amorphous HfO2 bearing 6.7 OH groups per square nanometer, surface Hf atom (bonded to 6 O, and to F of the adsorbate; 3.3 Å below the adsorbate-free surface's top heavy atom) beside intact adsorbed CH3F, coverage 0.84 per nm² | r2SCAN+rVV10 (remark: one small patch, and a learned potential made the glass) | distance from Hf to its nearest bonded O neighbour: 1.98 Å | longest Hf–O bond: 2.24 Å | surface–adsorbate Hf–F bond length: 2.42 Å